| compound | functional | remark | bond dissociation energy at 0 K [eV] |
|---|---|---|---|
| H atom loss from gaseous AlH<sub>3</sub>(AsH<sub>3</sub>) to form AlH<sub>2</sub>(AsH<sub>3</sub>) | B2GP-PLYP-D3(BJ)//ωB97X-D3(BJ) | not checked against measurements | 3.53 |
| the gas-phase dissociation Si(SiCl3)Cl → Si(SiCl3) + Cl | CCSD(T)//ωB97X-D3(BJ) | not checked against measurements | 4.20 |